Computed values

Within HSE, P on O's site in α-Ga2O3 (R-3c) is found to have a displacement of the P atom from the lattice site (charge +5) of 1.85 Å.